formula  symmetry  system  functional  remark  Hf 4f XPS binding energy shift from the pristine host (initial-state approximation, one atom 3.1 Å away from the defect center) [eV]  Hf 4f binding energy shift from the defect-free crystal in the initial-state approximation, for one atom 3.2 Å from the defect centre (lower value of 2 site types at this distance) [eV]  initial-state ΔE_B(Hf 4f) w.r.t. perfect crystal (avg. of 2 atoms at r = 3.2 Å from defect center, higher-valued of 2 site types at this r) [eV]
monoclinic HfO2  P21/c  C on O's site next to W on Hf's site, charge +2, on the O site with 3 Hf at 2.04 to 2.14 Å  r2SCAN  such values missed their lab check, which had only other elements  0.62  0.27  0.66